Simulation summary

r2SCAN+U gives trirutile cobalt tantalate(110) surface (outermost layer 2 O, subsurface O) an occupied surface-state energy relative to the VBM of 0.71 eV and a directionally averaged tensile surface stress of 0.6 N/m.